Simulation summary

Task: estimate the DFT-r2SCAN result for the δ-Al3Pd2(11-20) surface (8.4 Å thin film).
Answer: computed energy gap 0.0 eV

Q: What does HSE06+D3 give for a sheet of Al2S2Se (space group C2/m) (4 layers)?
A: The electron affinity χ is 3.4 eV.

Q: What does DFT-HSE06 give for the (001) surface of Ca3RhSn3 (space group C2/m) (14.2 Å film)?
A: The work function Φ is 3.7 eV.

Task: estimate the WC result for the (111) surface of rubidium ruthenium iodide (Rb2RuI6) (space group Fm-3m, no. 225) (12.7 Å thin film).
Answer: work function Φ 5.2 eV

Task: estimate the HISS result for the (11-20) surface of cesium cadmium thallium chloride (CsCdTlCl6) (space group P312, no. 149) (10.2 Å thin film).
Answer: electron affinity χ 4.8 eV

Task: estimate the r2SCAN+SOC result for a neutral vacant W site in W-Mo-Ir-Rh compound WMoIrRh (space group Pmmm, no. 47) (supercell of 32 atoms).
Answer: density of states within about 0.4 eV of the Fermi energy 0.655 states/eV per atom

Q: What does DFT-PBEsol give for zinc molybdenum oxide (Zn2Mo3O8) (space group P6_3mc, no. 186) (remark: doubtful: this method may have relaxed the cell to another structure than the given one)?
A: The density of states within about 0.4 eV of the Fermi energy is 0.104 states/eV per atom.

Task: estimate the DFT-r2SCAN result for Ni2Co2CeLa3N2 (space group Fmmm, no. 69).
Answer: density of states within about 0.4 eV of the Fermi energy 0.789 states/eV per atom, spin polarization near E_F 12.53 % and highest spin moment of any atom 1.271 μB

Task: estimate the DSH result for magnesium telluride (MgTe) (space group R-3m, no. 166).
Answer: computed largest energy gap near the Fermi level 3.375 eV and computed HOMO-LUMO gap 3.375 eV
Measurements on MgTe (phase not stated) find a band gap of 3.49 eV.

Q: What does DFT (LDA) give for the ordered In0.5Al0.5P0.5Sb0.5(11-20) surface (space group R3m, no. 160) (8.4 Å thin film)?
A: The computed smallest direct gap is 1.209 eV.

Q: What does DFT-r2SCAN give for the (101) surface of Ca-Mg compound Ca3Mg4 (space group I4/mmm, no. 139) (11.1 Å thin film) (remark: doubtful)?
A: The density of states within about 0.2 eV of the Fermi energy is 0.679 states/eV per atom.

Q: What does DFT-r2SCAN give for Sn substituting for Bi in CsKPb2Bi2 (space group Cm) (1 in 12)?
A: The substitutional energy is 0.5 eV.

Q: What does HISS give for the AgLaSeTe(11-20) surface (space group R-3m, no. 166) (11.8 Å thin film)?
A: The computed smallest direct gap is 2.520 eV.

Q: What does r2SCAN+SOC give for a Rh atom occupying a Ti lattice site (15-fold site) in titanium germanide (Ti5Ge3) (space group P6_3/mcm, no. 193) (1 of 20 replaced)?
A: The density of states within about 0.4 eV of the Fermi energy is 0.717 states/eV per atom.

Task: estimate the DFT-r2SCAN result for a neutral vacant Si site in titanium silicide (TiSi) (space group Cmmm, no. 65) (supercell of 32 atoms).
Answer: density of states within about 0.4 eV of the Fermi energy 0.606 states/eV per atom

Q: What does revTPSS give for Pd3RuSi2Ge2 (space group Pm, no. 6) (remark: doubtful: it includes the strain energy of another functional's geometry)?
A: The formation energy from the elements is -0.5 eV/atom.